First-principles data

DD-r2SCAN gives a Mo_Al center in wurtzite aluminium nitride [P63mc, hexagonal] (total magnetization (μB): 2 for q = +1, 1 for q = 0) (remark: the spin is unsure; a lower electronic state was found; such values missed their lab check) a PL band width W(0 K) for electron capture by the +1 state of 0.50 eV and a 0 K emission peak width (FWHM) for capture of a VBM hole by the 0 charge state of 0.50 eV.
r2SCAN+rVV10 gives vacancy-compensated Ga-doped Pca2₁ Hf0.75Zr0.25O2, Ga on 12.5% of cation sites and vacancies on 3.12% of O sites (mechanically free, single SQS configuration Hf21Zr7Ga4O62, uniform polarization flip, spacer layers turn polar and polar layers turn into spacers) an average relative displacement of anions and cations on polarization reversal of 0.444 angstrom and a path-averaged dynamical charge of the anion of -1.95 e.
RPBE on r2SCAN geometries predicts that dissolved Ta in Mo2C (molybdenum hemicarbide) [Pbcn, orthorhombic] (element-rich limits at μi = μi(pure element) or where a vacancy formation energy reaches zero, other compounds neglected) (remark: the same calculation in r2SCAN missed its lab check) has an equilibrium Ea for Mo-vacancy-assisted diffusion from the ground-state site, Mo-rich of 5.04 eV and an activation energy for Mo-vacancy-mediated diffusion at equilibrium under C-rich conditions, referenced to the most stable site of 4.76 eV.
HSE gives N_O–H_i in θ-aluminum(III) oxide [C2/m, monoclinic] (q = +1, S = 1/2, 3-fold coordinated O site with a mean Al–O distance of 1.79 Å, approximate C1 symmetry) (remark: this charge is never the stable one) an integrated spin density summed over all Al sites of 0.01 electrons, an integrated spin density summed over all H sites of 0.00 electrons, an integrated spin density summed over all N sites of 0.85 electrons and an integrated spin density summed over all O sites of 0.14 electrons.
LAK on r2SCAN geometries gives an O atom (bonded to 4 In at 2.07 to 2.36 Å) (the lower in coupling of 2 such) in amorphous In-Zn oxide (In:Zn = 5:1) (defect-free, quenched sample 3) (remark: such values missed their lab check; a learned potential made the glass) a C_Q (e²qQ/h) of ¹⁷O of 1.99 MHz.
r²SCAN predicts that a Ge_Zn center in cubic zinc monosulfide (charge +2, atom: Ge with 4 S at 2.26 Å, part of the defect) has a net Bader charge on Ge in the ground state of 1.38 e.
DD-RSH-CAM predicts that a Nb_Al center in InAl3As4 [P-43m, cubic] (chemically ordered alloy) has a PL band width W(300 K) for electron capture by the +1 state of 0.22 eV.
r2SCAN ΔSCF on r2SCAN+rVV10 geometries predicts that a W atom (in F5W; bonded to 5 F, and to O of the surface) of the adsorbed product of the step O-H* + WF6 → O-WF5* + HF on hydroxylated rutile SnO2(110) with 4.7 terminal and 4.7 bridging OH per nm² (adsorbed at an areal density of 0.78/nm²) (remark: not checked against measurements; the product may have lower forms; less sure for a transition metal in a compound) has a W 4f7/2 binding-energy shift excluding final-state relaxation, relative to W coordinated to 6 F in gaseous WF6 of -1.65 eV.
HSE gives N_O–Li_i in monoclinic gallium sesquioxide (charge +1, spin 1/2, on the O site with 3 Ga at a mean 1.87 Å, about C1 symmetry, nucleus: Ga with 3 O at 1.84 to 1.87 Å and 1 N at 1.89 Å, 1.89 Å from the atom with the most spin) a ⁶⁹Ga nuclear quadrupole coupling eQV_zz/h of 15.3 MHz, a quadrupolar asymmetry parameter ηQ of 0.46, an integrated spin magnetization in the atom's Voronoi volume of -0.001 electrons, a site-projected net spin of s character (PAW sphere) of -0.007 electrons, a site-projected net spin of p character (PAW sphere) of -0.010 electrons and a d contribution to the site's PAW-sphere spin magnetisation of 0.009 electrons.
HSE predicts that a Ba_Si center in β-trisilicon tetranitride (remark: a further charge may be stable) has a most positive thermodynamically stable charge state of 1 e.
r2SCAN+rVV10 predicts that the band of the Si-O stretch of OH bonded to Si (mixed with the motion of the slab's own bonds; 2 modes per cell) at the reacting site before the step O-HfBr3* + H → O-HfBr2* + HBr (earlier: HfBr4 binds at O-H and loses Br as HBr) on Q³ α-cristobalite SiO2(101) surface (4.9 SiOH nm⁻²) (A_cell = 1.6 nm²) (remark: such values missed their lab check in r2SCAN+rVV10) has a ν̃_harm of the band's lowest-wavenumber component of 930 cm-1, a harmonic wavenumber of the highest mode in the band of 962 cm-1, a band position in the harmonic approximation with the electric vector perpendicular to the surface of 945 cm-1 and a harmonic frequency for in-plane polarization of 955 cm-1.
rev-vdW-DF2 predicts that the net process consuming one RuF5(g) and 5/6 Al(CH3)3(g) and releasing 5/6 AlF3(g) and 5/2 CH3F(g) per atom of solid Ru deposited (remark: this method missed its lab check, putting depositions too far uphill) has a ΔEel for the reaction of -6.40 eV, a reaction Gibbs energy at 200 °C with all gaseous species at partial pressures of 1 bar of -6.96 eV, a reaction Gibbs energy at 300 °C with all gaseous species at partial pressures of 1 bar of -7.09 eV and a reaction Gibbs energy at 400 °C with all gaseous species at partial pressures of 1 bar of -7.22 eV.